Calculated properties

PBE gives a (010)-oriented surface of NbW2Mo2 (Cm, No. 8) (9.0 Å film) an electron work function of 4.57 eV.